## Ni12Cu4Zn6PbBi2 [P4/mmm]
r2SCAN results
net magnetization: 0.00 μB per atom

## Y2Hf2O7 [Ama2, #40]
HSE06 results
theoretical band gap E_g: 5.55 eV

## rock salt CaSe [Fm-3m, #225]
r2SCAN results
net magnetization: 0.00 μB per atom

## Pb2(BF4)F3 (001) surface [P-1, #2]
r2SCAN+rVV10 results
specific surface energy: 0.25 J/m^2

## In2Ga2O3(AsO4)2 [P321, #150]
HSE06 results
theoretical band gap E_g: 2.72 eV

## Cs8Ta5V3N16 [P-43m]
HSE06 results
theoretical E_g (direct): 2.21 eV
theoretical band gap with SOC: 2.15 eV

## NaAlTeS [C2/c, #15]
evGW0 from r2SCAN results
lowest direct quasiparticle bandgap at the evGW₀ level: 4.08 eV

## Y3Nb6C4Te3 [P4/mmm, #123], spin-restricted
r2SCAN+rVV10 results
density ρ: 6.92 g/cc
cohesive energy: 6.54 eV per atom
density of states at the Fermi level: 0.457 per eV per atom

## SnGeTeS [R3m]
HSE06 results
theoretical E_g (direct): 0.81 eV
theoretical band gap with SOC: 0.49 eV

## Ba3OTe2 (001) surface [Pnma, #62]
r2SCAN results
r2SCAN energy change on adsorption of H2 without dissociation: -0.08 eV

## InGa2AlO6 [Pna21, #33]
r2SCAN+rVV10 results
hole density-of-states effective mass: 8.02 mₑ
smallest splitting between the lowest and next conduction bands near the conduction band minimum: 2.14 eV
m*_e along the heaviest axis: 0.30 mₑ
interband spacing to the next-higher band at the electron band edge: 2.40 eV
hole effective mass in the lightest direction: 4.83 mₑ
highest hole effective mass in any crystal direction: 15.4 mₑ

## InGaS2 [R3m, #160]
r2SCAN+rVV10 results
rigidity modulus: 20 GPa
Young modulus: 49 GPa

## CsZr27Bi18N18 [P3m1, #156]
r2SCAN results
net magnetization: 0.00 μB per atom

## K8Zn4Ge4O15 [P21, #4]
r2SCAN results
B_0: 64 GPa

## MgBe10C4N2 [P-4m2]
r2SCAN results
formation energy from the elements: -0.53 eV per atom

## Mg14SiTe16 [Cmm2, #35]
r2SCAN+rVV10 results
V/N: 33.5 Å3/atom